Computed values

[LDA on r²SCAN geometries] Zr (space group P6₃/mmc), I2 stacking fault on (0001), under 3% tensile strain along the plane's normal, counting the work against that constant stress (remark: not checked against measurements): fault energy = 190 mJ/m²
[DFT-r2SCAN] low-density non-crystalline InGaZnO₄ (mass density 5.24 g/cm³), O atom (bonded to 4 In; 3.67 Å from the defect) at interstitial H (charge +1; as a hydroxyl; nearest metals Zn at 2.4 Å, Zn at 2.4 Å, In at 2.7 Å, In at 2.7 Å and In at 2.7 Å) (remark: not checked against measurements; a learned potential made the glass; without the cell's charged background, about 0.2 eV higher per unit of positive charge; with the core hole its sign may differ): initial-state O 1s binding-energy shift (relative to its element's mean in the defect-free film) = -0.24 eV, initial-state O 1s binding-energy shift (relative to the same atom without the defect) = -0.12 eV
[DFT-HSE06] rutile TiO2 (space group P42/mnm), interstitial B (remark: a lower state may be missing; this method missed its lab check on levels): emission width at 300 K (hole capture at charge +2) = 0.70 eV
[HISS] monoclinic HfO2 (space group P21/c), P on O's site, on the O site with 3 Hf neighbours at a mean 2.08 Å, net spin 1 μB at charge +2 and 0 μB at charge +1, in a metastable form at charge +1 (remark: it has rearranged away from the named sites; one charge is never the lowest (negative U); such barriers missed their lab check, and real ones can be far lower): classical capture barrier from the configuration-coordinate curves (electron capture at charge +2) = 1.39 eV, Marcus capture barrier (electron capture at charge +2) = 1.29 eV
[rev-vdW-DF2] H₂* dissociation to 2 H* on acac/Ir(111) at 3.1 acac/nm², 1.61 nm² cell, acac: acetylacetonate (remark: this method missed its lab check on clean surfaces' barriers; the layer has a lower arrangement that the search missed; the search may have missed a lower arrangement of the layer; no saddle, as the path falls straight to the products; the top lies below the separated reactants or products): energy of the proposed path's top relative to the gas-phase reactant = -0.14 eV
[DFT-HSE06] interstitial hydrogen in amorphous indium gallium zinc oxide (In:Ga:Zn = 2:1:3), mean over 4 sites with 1 In around the site (remark: a learned potential made the glass; not checked against measurements; in r2SCAN it would probably ionise first at some sites): lowest single-hop barrier (charge -1, H moves among the metals) = 0.71 eV
[rev-vdW-DF2//r²SCAN+rVV10] bare (100)-oriented MgO substrate, etch step *OH + *OH → *O + H2O(g) (H2O forming from OH and a neighbouring OH; once the site has reacted with 2 HF), 1.41 nm² cell (remark: not checked against measurements; may include halogens' moves to other cations; other bonds change too; the initial surface may have a lower form): reaction energy (to the separated products, at the best site found) = 0.65 eV
[transition-state theory on rev-vdW-DF2//r²SCAN+rVV10] SiOCH model surface of methylated a-SiO₂ (2.8 Si-CH₃/nm², 1.4 OH/nm²), reaction C-H* + RuO4 → C-(RuO4·H)* at a full inhibitor layer of 1,3-dimethylimidazol-2-ylidene (bound by IMe + H* → C5H9N2*; 0.7 per nm²), 1.45 nm² cell, gas at 10 Pa (remark: not checked against measurements; an unconfirmed saddle; one patch of a glass that a learned potential made; the slab may have a lower form; with estimated vibrations): log10 of the rate constant of the reaction from the adsorbed state in s⁻¹ (250 °C) = 1.9
[r²SCAN+rVV10] β-Si₃N₄(0001) with surface densities of 6.0 nm⁻² for NH₂ and 6.0 nm⁻² for NH, gain peak (mostly the antisymmetric C-H stretch of CH3 bonded to Si) in the infrared difference spectrum (after less before, reacting groups only, field normal to the surface, 20 cm-1 line width) of the step N-H* + SiMe2(NMe2)2 → N-SiMe2(NMe2)* + HNMe2, 1.5 nm² cell (remark: not checked against measurements; the product may have lower forms): infrared intensity gained (per cell, as that of one line of the same height) = 17 km/mol
[rev-vdW-DF2] solid-state ZnCl₂, framework structure, space group P21/c, 12 formula units per primitive cell: density = 3.079 g/cm³, lattice constant along the unique axis = 11.157 Å, lowest optical phonon wavenumber at Γ = 33 cm-1
[HSE06 ΔSCF] Al2O3 on As-terminated GaAs(001), Al atom (bonded to 5 O at 1.74 to 2.08 Å; 5.2 Å into the amorphous Al2O3 from the interface) in a stack (remark: atoms' shifts narrowly missed their lab check; one small model of the interface; the frozen core made Al's shifts 12% off in test molecules): core-level Al 2p binding-energy shift (relative to the mean line inside the amorphous Al2O3) = 0.08 eV
[r²SCAN+rVV10] Sr and Si co-doped wurtzite AlN (8.33% and 8.33% of cation sites, respectively), stress-free, one quasi-random Al40Sr4Si4N48 cell: longitudinal sound speed along c at open circuit = 10.07 km/s
[HSE06 on r²SCAN geometries] SnO2 (P42/mnm) with F on 1.56% of the O sites (8.6×10²⁰ cm⁻³), periodic array of neutral dopants, at the undoped r2SCAN lattice, no spin-orbit coupling (remark: this method missed its lab check): calculated change in the band gap on doping (between the host-like band edges) = -0.132 eV
[transition-state theory on rev-vdW-DF2//r²SCAN+rVV10] bare (100) face of TiN, RuO4 adsorbed on a full inhibitor layer of butanethiol (bound by BuSH → C4H9S* + ½ H2; 5.6 per nm²), 1.78 nm² cell (remark: not checked against measurements; the reference layer relaxed to a lower form; with estimated vibrations): Arrhenius activation energy of molecular desorption (250 °C) = 0.35 eV, log10 of the rate constant of molecular desorption in s⁻¹ (150 °C) = 11.2, log10 of the rate constant of molecular desorption in s⁻¹ (250 °C) = 12.0, log10 of the rate constant of molecular desorption in s⁻¹ (350 °C) = 12.5
[harmonic transition-state theory on r²SCAN+rVV10//rev-vdW-DF2] loss of one H atom from adsorbed SiH₂(CH₃)₂ to the Mo(110) surface, leaving SiH(CH₃)₂* and H* (remark: the same calculation in rev-vdW-DF2 missed its lab check on barriers; it probably has a faster way to split): log10 of the forward rate constant in s⁻¹ (200 °C) = 12.7, log10 of the forward rate constant in s⁻¹ (300 °C) = 12.7, log10 of the forward rate constant in s⁻¹ (400 °C) = 12.7, log10 of the backward rate constant in s⁻¹ (300 °C, per site at unit coverages) = 10.1, log10 of the reaction probability per collision from the gas (300 °C) = 0.0
[optB88-vdW//rev-vdW-DF2] OH* on Ni-terminated δ-Ni₂Si(100) (b < a < c), 1.05 nm² cell (remark: not checked against measurements; the surface itself rearranges): mean formation energy per adsorbate (7.6 per nm², against H2O(g) and H2(g)) = -0.59 eV, mean formation energy per adsorbate (9.6 per nm², against H2O(g) and H2(g)) = -0.52 eV, mean formation energy per adsorbate (11.5 per nm², against H2O(g) and H2(g)) = -0.47 eV, mean formation energy per adsorbate (13.4 per nm², against H2O(g) and H2(g)) = -0.28 eV
[harmonic transition-state theory on r²SCAN+rVV10//rev-vdW-DF2] reaction AlH(dmap)* → AlH* + dmap* on Al/Ni-terminated NiAl(110), dmap: 1-dimethylamino-2-propoxide (remark: the same calculation in rev-vdW-DF2 missed its lab check on barriers): log10 of the forward rate constant in s⁻¹ (200 °C) = -4.4, log10 of the forward rate constant in s⁻¹ (300 °C) = -1.2, log10 of the forward rate constant in s⁻¹ (400 °C) = 1.0, log10 of the backward rate constant in s⁻¹ (300 °C, per site at unit coverages) = 6.3
[DFT-HSE06] HfZrO4 (space group Pc), interstitial N, polar orthorhombic phase, Hf and Zr in alternate (001) planes, charge +2, spin 1/2, about C1 symmetry, nucleus: Hf with 7 O at 1.97 to 2.27 Å and 1 N at 2.37 Å, 2.37 Å from the atom with the most spin: net spin on the atom (in its Voronoi cell) = 0.014 electrons, net d spin on the atom (in its PAW sphere) = 0.010 electrons
[rev-vdW-DF2] the reaction MoO(NH)Cl2* → Mo(NH)Cl2* + O* on Mo/N-terminated β-Mo2N(001) (remark: the program warned about an electronic state): Mo-O distance in the transition state (breaking bond) = 3.56 Å, magnitude of the transition state's imaginary frequency (rigid slab) = 115 cm-1, net Bader charge on the adsorbate in the transition state = -1.76 e, zero-point correction to the forward barrier = -0.04 eV
[PBEsol with spin–orbit coupling + Boltzmann transport] P-3m1 Pt2Al3(01-12) with a flat, clean surface, primitive surface cell (remark: the same calculation in r2SCAN missed its lab check on pure metals): diffuseness 1 - p of electron scattering (share of drift momentum lost, 0 if specular) = 0.547, added resistivity times thickness per surface of a thick film (averaged over current directions) = 16.32 μΩ cm nm, added resistivity times thickness per surface of a thick film (current along [2-1-10]) = 2.63 μΩ cm nm, added resistivity times thickness per surface of a thick film (current along [01-1-1]) = 30.16 μΩ cm nm, diffuseness 1 - p of electron scattering (share of drift momentum lost, 0 if specular) (before relaxation) = 0.527, added resistivity times thickness per surface of a thick film (if it were fully diffuse) = 29.85 μΩ cm nm
[r²SCAN molecular dynamics] Ru(0001), with a full layer of H in fcc hollows, recoil ejection of H from the surface, kick along the outward normal to the H atom, which has 3 H-Ru bonds to the surface and is outermost, 1.01 nm² cell at 0 K, one trajectory after a recoil of 2.982 eV: magnetic moment within the H's atomic spheres (at 2.33 fs) = 0.00 μB, magnetic moment within the H's atomic spheres (at 5.17 fs) = 0.00 μB, magnetic moment within the H's atomic spheres (at 9.47 fs) = 0.29 μB, magnetic moment within the H's atomic spheres (at 14.95 fs) = 0.35 μB
[a mean-field microkinetic model on optB88-vdW//rev-vdW-DF2 (worse than guessing on published processes)] thermal ALD of IrAl on Al/Ir-terminated IrAl(110) from Ir(C2H4)2Cp, then AlCl3, then H2, doses: 10 Pa for 2 s then 100 Pa for 10 s then 100 Pa for 10 s, with 5 s purges (remark: this model missed its lab check; the model has no sink for the precursor's carbon, so any that stays limits growth; self-limited growth, off the film's composition): net Al growth per cycle (200 °C) = 0.016 atoms/nm², net Ir growth per cycle (200 °C) = 2.1 atoms/nm², net Al growth per cycle (300 °C) = 1.3 atoms/nm², net Ir growth per cycle (300 °C) = 2.7 atoms/nm²
[DFT-r2SCAN] W₂C (space group P-31m), titanium diffusion by exchange with a vacancy, on W's site, paired with a vacancy of W: Bader charge of Ti (at the transition state) = 1.43 e, magnetic moment of Ti (at the transition state) = 0.0 μB, relaxation volume (at the transition state) = -3.8 Å³, shortest Ti-C distance (at the transition state) = 2.07 Å, shortest Ti-W distance (at the transition state) = 2.59 Å
[DFT-r2SCAN] amorphous In-Ga-Zn-O (In:Ga:Zn = 2:1:1), In atom (bonded to 6 O; 3.69 Å from the defect) at an O vacancy holding one H (charge -1; as H on metal; the missing O was bonded to 1 In, 1 Ga and 2 Zn; nearest metals In at 1.8 Å, Zn at 2.0 Å, Zn at 2.3 Å, Ga at 2.7 Å and Ga at 3.5 Å) (remark: not checked against measurements; a learned potential made the glass; it may ionize in a larger cell; metals trap two of the electrons, and in HSE06 such forms are almost never as stable as charge +1; without the cell's charged background, about 0.2 eV higher per unit of positive charge; with the core hole its sign may differ): initial-state In 1s binding-energy shift (relative to its element's mean in the defect-free film) = 0.22 eV, initial-state In 1s binding-energy shift (relative to the same atom without the defect) = 0.01 eV